Compound; Symmetry; System; Method; Remark; Result
silicon and titanium co-doped HfO2, monoclinic P21/c polymorph, 6.25% and 6.25% of cation sites respectively; -; stress-free, one quasi-random Hf28Si2Ti2O64 cell; PBEsol; "not checked against measurements; a more distorted form of the stress-free monoclinic phase is lower"; mean optical dielectric constant 5.03
Ti diffusing along the Ir(111)/TiN(111) CSL interface (N termination); -; matched at 16:13 surface cells, rotated by 13.9°, TiN strained by 0.8% and 0.8%; r2SCAN; "this method missed its lab check; an idealized interface"; "E_m of the Ti interstitial/interstitialcy along [-101] 2.36 eV; E_m of the Ti interstitial/interstitialcy along [1-21] 2.36 eV"
a single Cu adatom at an A step (with a square microfacet) of Re(0001); -; -; PBEsol; the same calculation in r2SCAN+rVV10 missed its lab check on metal adatoms; adsorption energy at the step foot, relative to the free atom (negative = bound) -4.464 eV
alpha-quartz germanium oxide; -; Mo atom occupying a Ge lattice site; HSE06; -; "classical electron capture barrier ΔE_b (initial charge +2) 0.67 eV; free-to-bound emission peak (radiative electron capture, initial q = +2) 1.77 eV"
W diffusion along the Σ5 (001) twist grain boundary in bcc Mo; -; -; PBEsol; the same calculation in r2SCAN missed its lab check; "W–V pair migration energy along [310] (Mo sites) 1.06 eV; W–V pair migration energy along [-130] (Mo sites) 1.06 eV; E_m of the W interstitial/interstitialcy along [310] 1.46 eV; E_m of the W interstitial/interstitialcy along [-130] 1.46 eV"
bare (10-10)-oriented β-Si3N4 surface; -; "surface N atom (bonded to 3 Si; 2.0 Å below the adsorbate-free surface's top heavy atom) beside reacted ZrCl4 (split into Cl2Zr (on N and Si) and 2 × Cl (on Si)), coverage 0.76 per nm²"; r2SCAN+rVV10; other products may be lower; "min. N-Si bond distance 1.75 Å; maximum N–Si bond length 1.78 Å"
ordered AlSb0.5As0.5; P-4m2, no. 115; Re atom occupying an Al lattice site, an ordered alloy; HSE06; -; "0–0 transition energy for electron capture starting from charge state +1 0.91 eV; structural relaxation energy after a defect of charge +1 captures an electron 0.09 eV; free-to-bound emission peak (radiative electron capture, initial q = +1) 0.83 eV; luminescence band width at 300 K for capture of an electron by the defect with charge +1 0.16 eV"
amorphous Ga-Zn mixed oxide with a molar Ga-to-Zn ratio of 5:1; -; "Ga atom (with a share of the trapped electrons; neighbours O at 1.90, 1.94 and 1.95 Å; H at 2.07 Å; nearest metal Ga at 2.57 Å; 1.61 Å from the defect) at an O vacancy holding one H (charge -1; as H on metal; the missing O was bonded to 3 Ga; nearest metals Ga at 1.6 Å, Ga at 1.7 Å, Ga at 2.2 Å, Ga at 3.2 Å and Ga at 3.3 Å)"; r2SCAN; "not checked against measurements; a learned potential made the glass; metals trap two of the electrons; without the cell's charged background, about 0.2 eV higher per unit of positive charge; with the core hole its sign may differ"; "initial-state chemical shift of the Ga 1s binding energy from its mean in the defect-free film 0.18 eV; initial-state chemical shift of the Ga 1s XPS binding energy from the same atom's defect-free value -0.02 eV"